Computed values

compound	symmetry	system	functional	computed energy band gap [eV]
Ge1 Se1 Sn1 Te1	Pmc2_1, #26	freestanding sheet, 1 layer	PBE0@PBE	1.76